Computed values

tetragonal V3NiRu4 (I4/mmm) was studied in r²SCAN, where its interband ε2 (3 eV) equals 33 and its interband ε2 (5 eV) equals 11.